Co4Mn2GaSi [P4/nmm], 2 + 2 superlattice | r2SCAN | density of states within about 0.4 eV of the Fermi energy 0.469 states/eV per atom | DOS spin polarization near EF 45.36 % | maximum local spin moment 3.101 μB
Nb3S [Pm-3n, No. 223] | AM05 | density of states within about 0.4 eV of the Fermi energy 0.545 states/eV per atom
Co2TiHfB6 [C2/m, No. 12], SL with (m, n) = (2, 2) | HISS | density of states within about 0.4 eV of the Fermi energy 0.124 states/eV per atom
NbTaHf2Si2 [Pma2, No. 28], SL with (m, n) = (1, 1) | r2SCAN | density of states within about 0.4 eV of the Fermi energy 0.500 states/eV per atom
Ti10VCr [P-62m], 1 + 1 superlattice | LDA | density of states within about 0.4 eV of the Fermi energy 1.579 states/eV per atom | DOS spin polarization near EF 7.63 % | maximum local spin moment 1.813 μB
NbHfSi [Ima2, No. 46] | HSE06 | density of states within about 0.4 eV of the Fermi energy 0.445 states/eV per atom
In2Co [I4/mcm, No. 140] | LDA | density of states within about 0.4 eV of the Fermi energy 0.733 states/eV per atom
In4SeS [Amm2, No. 38] | optB88-vdW | density of states within about 0.4 eV of the Fermi energy 0.288 states/eV per atom